Calculated properties

- β-Si3N4(0001) with 6.0 NH2 and 6.0 NH per nm², reaction N-SiH2(NHtBu)* + H → N-SiH(NHtBu)* + H2 (hydrogen abstraction by a radical; following N-H* + SiH2(NHtBu)2 → N-SiH2(NHtBu)* + tBuNH2; the grafted Si is bonded to one NH of the surface), 1.50 nm² cell: HSE06-D3(BJ)//r²SCAN+rVV10 (remark: not checked against measurements) energy barrier relative to the adsorbed reactants 0.03 eV, energy of the transition state with respect to the infinitely separated reactants -0.02 eV, reverse barrier height measured from the adsorbed product state 0.59 eV, overall energy barrier including desorption (largest rise from any state to a subsequent one) 0.07 eV
- clean Ru(0001) slab, etch step CHF3(g) → CHF2 (on 2 Ru) + F (on 1 Ru) (CHF3 breaking its C-F bond), periodic surface cell, 1.01 nm² in area: r²SCAN+rVV10 zero-point correction to the adsorption energy before reaction 0.01 eV, ZPVE correction to ΔE_rxn (product relative to separated reactants) -0.07 eV
- gaseous TaCl5(NHMe2), name: pentachloro(dimethylamine)tantalum: G0W0@ωB97X-D3(BJ)//ωB97X-D3(BJ) (remark: not checked against measurements) ionization energy of occupied level 19, counted from the highest, degenerate levels grouped 25.2 eV, ionization energy of occupied level 20, counted from the highest, degenerate levels grouped 29.9 eV
- W_Hf near the amorphous HfO2/WS2 monolayer heterointerface, site in the amorphous HfO2 film, 2.3 Å off interface 1, CN = 6 (O): r²SCAN+rVV10 (remark: one site in one model; not converged with the cell's size; the same calculation in HSE06 missed its lab check) effective Hubbard correlation energy U of the defect at charge +1 0.26 eV